Computed values

Q: What does r2SCAN give for an O atom (bonded to 1 In, 2 Ga and 1 Zn; to 1 In, 1 Ga and 1 Zn without the defect; 3.36 Å from the defect) at an O vacancy holding one H (charge -1; as H on metal; the missing O was bonded to 1 In, 2 Ga and 1 Zn; nearest metals Zn at 1.6 Å, In at 2.0 Å, Ga at 2.3 Å, In at 3.2 Å and Ga at 3.4 Å) in amorphous InGaZnO4 of low density (5.24 g/cm³) (remark: such values missed their lab check; a learned potential made the glass; it may ionize in a larger cell; metals trap two of the electrons, and in HSE06 such forms are almost never as stable as charge +1)?
A: The quadrupole coupling C_Q of ¹⁷O is -2.41 MHz and the field-gradient asymmetry η is 0.47.